When W diffusion along the (11-23)[1-100] symmetric tilt grain boundary in hcp Ru is calculated with RPBE (remark: the same calculation in r2SCAN missed its lab check; may depend on the cell's width), the migration barrier of the W interstitial or interstitialcy (along [11-2-2]) is 1.45 eV.